- Si0.96875Ge0.03125/Si0.5Ge0.5, (001) orientation, at the in-plane lattice constant of Si0.75Ge0.25: HSE06 + SOC conduction band step from Si0.96875Ge0.03125 to Si0.5Ge0.5 0.317 eV, valence band step from Si0.5Ge0.5 to Si0.96875Ge0.03125 -0.385 eV, calculated band gap Eg of Si0.96875Ge0.03125 0.970 eV, calculated band gap Eg of Si0.5Ge0.5 0.902 eV
- In0.125Al0.375Ga0.5As/InP, (001) orientation, at the in-plane lattice constant of In0.5Ga0.5As: HSE06 + SOC conduction band step from In0.125Al0.375Ga0.5As to InP -0.242 eV, valence band step from InP to In0.125Al0.375Ga0.5As 0.372 eV, calculated band gap Eg of In0.125Al0.375Ga0.5As 1.26 eV, calculated band gap Eg of InP 1.39 eV